First-principles data

Compound; System; Method; Shortest Nb-Nb internuclear distance in the cluster [Å]; min. distance to a surface hydrogen atom [Å]; Q_Bader of the cluster [e]; Hirshfeld-partitioned net spin moment on the supported cluster [μ_B]; Metal–support adhesion energy of the whole cluster, with the free cluster held in its adsorbed shape (positive if bound) [eV]
2-atom Nb cluster adsorbed on Si(111) whose top Si atoms each carry one CH3; lowest in energy among the flat-lying isomers; r²SCAN+rVV10; 2.09; 2.21; 0.18; 0.0; 0.60